DFT results

hcp Ru (P63/mmc), Ti on Ru's site next to a vacancy of Ru, in the lowest form on its migration path by r²SCAN (remark: a rival form or path lies close; the same calculation in PBEsol missed its lab check) → relaxation volume -2.1 Å³
an N vacancy near the interface of SiO2 on GaN(1-100), 4.4 Å into the GaN from interface 2, at a site bonded to 4 Ga by HISS (remark: one site in one model; a metastable level in HSE06; the same calculation in HSE06 missed its lab check) → transition level above valence band of GaN (+3/+2) 0.71 eV, transition level above valence band of GaN (+2/+1) 0.71 eV
clean W(110), Cl atom (bonded to 3 W of the surface; one of 4 alike) of the adsorbed product of the step MoCl3* → MoCl2* + Cl* (earlier: MoCl5 dissociates at its bond to Cl, then the fragment gives Cl to the face), 0.88 nm⁻² coverage by PBEsol ΔSCF on r2SCAN+rVV10 geometries (remark: its lab check passed, but had no case like this; one Cl had left the Mo atom beforehand, which the equation doesn't show; the product may have lower forms) → core-level Cl 2p3/2 binding energy (from the Fermi level, calibrated to one measured line) 199.53 eV
the gas-phase dissociation HfCl2(NEtMe) → HfCl(NEtMe) + Cl by ωB97M-V//ωB97X-D3(BJ) (remark: not checked against measurements; the spin-orbit correction may lower a closed shell slightly too much) → bond dissociation energy at 0 K 5.13 eV
polar orthorhombic (Pca21) HfO2 with Eu on 12.5% of the cation sites and compensating vacancies on 3.12% of the O sites, stress-free, one quasi-random Hf28Eu4O62 cell by r²SCAN → mean static permittivity (at fixed strain) 22.6, static permittivity along the long axis a (at fixed strain) 19.8, static permittivity along b (at fixed strain) 23.3, static permittivity along the polar axis c (at fixed strain) 24.6
C96H54 model of a-C:H at 36 at% H, one Xe atom, saddle-point configuration in one cell's bottleneck window, ringed by 21 C atoms, centered 1.62 Å from the nearest glass atom before guest insertion, minimum guest–host separation 2.14 Å (Xe–H) by r2SCAN+rVV10 (remark: the glass is a bond-switching model) → harmonic wavenumber of the guest with the glass held still (highest mode) 200 cm-1, harmonic wavenumber of the guest with the glass held still (2nd highest mode) 110 cm-1
heavily doped InGaZnO4 (R3m) in which 3.1×10²¹ antimony atoms per cm³ replace 25% of the gallium atoms, crystalline, Ga and Zn in distinct layers, ordered neutral dopants, lattice constants fixed at pristine r2SCAN values, SOC neglected by r²SCAN (remark: not checked against measurements) → calculated mean energy of the Sb s level in the gap (above the valence band edge) 1.59 eV, calculated bottom of the Sb s level in the gap (above the valence band edge) 0.920 eV, calculated top of the Sb s level in the gap (above the valence band edge) 1.85 eV, filling of the Sb s level in the gap 100 %, share on Sb of the Sb s level in the gap 31 %
a-InGaZnO4 (cooling rate 3 K/ps), In atom (bonded to 5 O; to 6 O without the defect; 3.60 Å from the defect) at interstitial H (charge -1; as a hydroxyl; nearest metals Ga at 2.4 Å, Ga at 2.5 Å, Zn at 2.5 Å, Ga at 2.8 Å and In at 2.8 Å) by LAK on r2SCAN geometries (remark: such values missed their lab check, which had only other elements; a learned potential made the glass; the structure isn't a minimum in HSE06; metals trap two of the electrons, and in HSE06 such forms are almost never as stable as charge +1; includes a lasting rearrangement of the glass; the sign means little, as η is near 1) → quadrupole coupling C_Q of ¹¹⁵In -146 MHz